Computed values

formula, symmetry, method, lattice thermal conductivity at 300 K from the Slack model [W/mK], experiment
monoclinic BaB5O7N, No. 4, Slack's formula on r2SCAN's elastic constants, 18.2, -
orthorhombic Ba3Sr6La6Al6Re4O35, No. 71, Slack's formula on r2SCAN's elastic constants, 5.0, -
trigonal Be3WMo2N6, No. 156, Slack's formula on r2SCAN's elastic constants, 41.4, -
YScO3, R3c, Slack's formula on r2SCAN's elastic constants, 12.5, "YScO3 (cubic sesquioxide, Ia-3): thermal conductivity 4.1 W/(m K) (single crystal, undoped)"
triclinic ScSn2SbS6, No. 1, Slack's formula on rev-vdW-DF2's elastic constants, 0.8, -